First-principles data

Task: estimate the HSE06 result for molybdenum mononitride [#194].
Answer: min. optical phonon freq. at Γ (imag. as negative) 124.5 cm^-1

Q: What does PBEsol give for Ag5H3F2 [#12]?
A: The min. optical phonon freq. at Γ (imag. as negative) is 31.80 cm^-1.

Task: estimate the BEEF-vdW result for PbSn4S5 [R-3m].
Answer: min. optical phonon freq. at Γ (imag. as negative) -69.76 cm^-1

Q: What does PBEsol give for NaAlS2 [#160]?
A: The min. optical phonon freq. at Γ (imag. as negative) is 129.6 cm^-1, the mean clamped-ion dielectric constant is 5.322, the polarization-averaged long-wavelength refractive index is 2.307 and the n_e − n_o is -0.264.